Compound & System & Theory & Remark & Result \\
\hline
pristine (110) surface of rutile GeO2 & ordered monolayer of the carboxylic acid C7H6O2 (R-COOH → RCOO* + H*, R = phenyl, H* on a surface anion), Γ = 3.74 molecules nm⁻², 2/cell & BEEF-vdW on rev-vdW-DF2 geometries & this kind of calculation missed its lab check; sensitive to the slab's thickness; such changes were mostly too negative & work function change upon coating (vacuum level shift, no band bending) -2.75 eV \\
clean GaN(10-10) surface & ordered monolayer of the phosphonic acid C12H24F3O3P (R-PO(OH)2 → RPO3H* + H*, R = 12,12,12-trifluorododecyl, H* on a surface anion), Γ = 3.04 molecules nm⁻², 1/cell & optB88-vdW on rev-vdW-DF2 geometries & this kind of calculation missed its lab check; such changes were mostly too negative; protons moved, so the layer isn't quite the equation's product & work function change upon coating (vacuum level shift, no band bending) 1.14 eV \\
bare Ta(110) surface & ordered monolayer of the phosphonic acid C11H26NO3P (R-PO(OH)2 → RPO3H* + ½ H2, R = 11-aminoundecyl), Γ = 5.21 molecules nm⁻², 2/cell & BEEF-vdW on rev-vdW-DF2 geometries & this kind of calculation missed its lab check; such changes were mostly too negative & work function change upon coating -2.93 eV \\
bare monoclinic ZrO2(001) substrate & ordered monolayer of the alcohol C10H5F17O (R-OH → RO* + H*, R = 1H,1H,2H,2H-perfluorodecyl, H* on a surface anion), Γ = 1.86 molecules nm⁻², 1/cell & optB88-vdW on rev-vdW-DF2 geometries & this kind of calculation missed its lab check; such changes were mostly too negative; the surface may rebuild to a lower form; the reference surface relaxed to a lower form & work function change upon coating (vacuum level shift, no band bending) -0.75 eV \\
clean TiC(100) surface & ordered monolayer of the thiol C6H6S (R-SH → RS* + ½ H2, R = phenyl), Γ = 3.06 molecules nm⁻², 2/cell & BEEF-vdW on rev-vdW-DF2 geometries & this kind of calculation missed its lab check; such changes were mostly too negative & work function change upon coating -1.33 eV \\
pristine (110) surface of rutile TiO2 & ordered monolayer of C6H6O (R-OH → RO* + H*, R = phenyl, H* on a surface anion), Γ = 2.61 molecules nm⁻², 1/cell & BEEF-vdW on rev-vdW-DF2 geometries & this kind of calculation missed its lab check; sensitive to the slab's thickness; such changes were mostly too negative & work function change upon coating (vacuum level shift, no band bending) -1.03 eV \\
bare Mo(110) surface & ordered monolayer of the phosphonic acid C11H26NO3P (R-PO(OH)2 → RPO3H* + ½ H2, R = 11-aminoundecyl), Γ = 3.58 molecules nm⁻², 1/cell & optB88-vdW on rev-vdW-DF2 geometries & this kind of calculation missed its lab check; such changes were mostly too negative; noisy by about 0.05 eV & work function change upon coating -1.86 eV \\
bare wurtzite ZnO(10-10) & ordered monolayer of the thiol C6H5F9S (R-SH → RS* + H*, R = 1H,1H,2H,2H-perfluorohexyl, H* on a surface anion), 1.99 molecules per nm², 1 per cell & BEEF-vdW on rev-vdW-DF2 geometries & this kind of calculation missed its lab check; such changes were mostly too negative & work function change upon coating (vacuum level shift, no band bending) -0.05 eV \\
bare rutile SnO2(110) & ordered monolayer of the amine C4H11N (R-NH2 → RNH2*, R = butyl), 4.66 molecules per nm², 2 per cell & BEEF-vdW on rev-vdW-DF2 geometries & this kind of calculation missed its lab check; sensitive to the slab's thickness; such changes were mostly too negative; not every molecule is bonded to the surface & work function change upon coating (vacuum level shift, no band bending) -2.14 eV \\
bare Ir(111) surface & ordered monolayer of the alkyne C6H10 (R-C≡CH → RCC* + ½ H2, R = butyl), Γ = 5.24 molecules nm⁻², 1/cell & r2SCAN+rVV10 on rev-vdW-DF2 geometries & this kind of calculation missed its lab check; such changes were mostly too negative & work function change upon coating -2.66 eV \\
bare Pt(111) surface & ordered monolayer of the thiol C11H25NS (R-SH → RS* + ½ H2, R = 11-aminoundecyl), Γ = 5 molecules nm⁻², 1/cell & rev-vdW-DF2 & this kind of calculation missed its lab check; such changes were mostly too negative & work function change upon coating -2.84 eV \\
bare Rh(111) & ordered monolayer of the phosphonic acid C10H6F17O3P (R-PO(OH)2 → RPO3H* + ½ H2, R = 1H,1H,2H,2H-perfluorodecyl), 3.22 molecules per nm², 2 per cell & optB88-vdW on rev-vdW-DF2 geometries & this kind of calculation missed its lab check; such changes were mostly too negative; noisy by about 0.05 eV & work function change upon coating -0.63 eV \\
bare hexagonal La2O3(0001) & ordered monolayer of the carboxylic acid C5H10O2 (R-COOH → RCOO* + H*, R = butyl, H* on a surface anion), 4.99 molecules per nm², 2 per cell & BEEF-vdW on rev-vdW-DF2 geometries & this kind of calculation missed its lab check; such changes were mostly too negative; includes a rearrangement of the surface & work function change upon coating (vacuum level shift, no band bending) -0.27 eV \\
surface-hydroxylated alpha-Al2O3(0001) with bridged OH groups at an areal density of 15.3 nm⁻² & ordered monolayer of the aminosilane C15H35NOSi (O-H* + R-SiMe2(NMe2) → O-SiMe2R* + HNMe2, R = 11-hydroxyundecyl), Γ = 2.04 molecules nm⁻², 2/cell & optB88-vdW on rev-vdW-DF2 geometries & this kind of calculation missed its lab check; such changes were mostly too negative & work function change upon coating (vacuum level shift, no band bending) 0.17 eV \\
bare Cu(100) surface & ordered monolayer of the phosphonic acid C6H6F9O3P (R-PO(OH)2 → RPO3H* + ½ H2, R = 1H,1H,2H,2H-perfluorohexyl), Γ = 2.25 molecules nm⁻², 1/cell & optB88-vdW on rev-vdW-DF2 geometries & this kind of calculation missed its lab check; such changes were mostly too negative; noisy by about 0.05 eV & work function change upon coating -0.70 eV \\
bare Pd(111) surface & ordered monolayer of the carboxylic acid C11H5F17O2 (R-COOH → RCOO* + ½ H2, R = 1H,1H,2H,2H-perfluorodecyl), Γ = 3.05 molecules nm⁻², 1/cell & r2SCAN+rVV10 on rev-vdW-DF2 geometries & this kind of calculation missed its lab check; r2SCAN+rVV10's magnetism here may be an artefact; such changes were mostly too negative & work function change upon coating 0.67 eV \\